First-principles data

## gaseous V(O)H2⁻, triplet, anion of: dihydridooxovanadium
ωB97X-D3(BJ) results
R_V–O: 1.607 angstrom
V–H interatomic distance (central atom to ligand): 1.788 angstrom
H–V–H interatomic angle: 122 degrees
H–V–O valence angle: 119 degrees

## gaseous VOCl2, name: dichlorooxovanadium
ωB97X-D3(BJ) results
R_V–O: 1.542 angstrom
V–Cl interatomic distance (central atom to ligand): 2.164 angstrom
Cl–V–Cl interatomic angle: 125 degrees
Cl–V–O valence angle: 118 degrees